Computed values

Formula & Space group & Case & Method & Remark & Substitution energy [eV] \\
\hline
orthorhombic CaZrO3 & Pnma & erbium-for-calcium substitution (Er_Ca), 1 in 8 & r2SCAN & - & -0.13 \\
Ag2HgSnS2Te2 & Fmm2 & Pb substituting for Ag, 1 in 8 & MACE-MPA-0+D3(BJ) (machine-learned potential) & - & 0.05 \\
Ba5Sr2Ca5 & C2/m & scandium-for-strontium substitution (Sc_Sr), 1 in 6 & HSE06 & - & 1.25 \\
CaScAuSe3 & P21/m & indium-for-calcium substitution (In_Ca), 1 in 4 & OFR2 & doubtful: it includes the strain energy of another functional's geometry & 3.52 \\
Ta5B2P & Fmmm & hafnium-for-tantalum substitution (Hf_Ta) (4-fold site), 1 in 20 & HSE06 & - & 0.85 \\
C15 TaV2 & - & manganese-for-tantalum substitution (Mn_Ta), 1 in 8 & PBEsol & - & 0.85 \\
Ca2CuZn4Ge3 & C222 & gallium-for-germanium substitution (Ga_Ge) (4-fold site), 1 in 9 & r2SCAN & - & -0.06 \\
hcp Ti & - & substitutional cobalt (Co_Ti), 1 in 36 & HSE06 & - & 1.50 \\
AgNCO & R-3 & iron-for-silver substitution (Fe_Ag), 1 in 6 & r2SCAN & - & 0.31 \\
ordered GaTe0.25Se0.75 & Pmn21 & germanium-for-gallium substitution (Ge_Ga) (site 3 of 4), 1 in 16 & LDA & doubtful: it includes the strain energy of another functional's geometry & 1.47 \\
TaNb2CN2 & P3m1 & selenium-for-carbon substitution (Se_C) (site 1 of 2), 1 in 8 & optB88-vdW & doubtful: it includes the strain energy of another functional's geometry & 4.65 \\
TaSnS3Se & P3m1 & N substituting for S (site 2 of 3), 1 in 12 & rVV10 & doubtful & 2.28 \\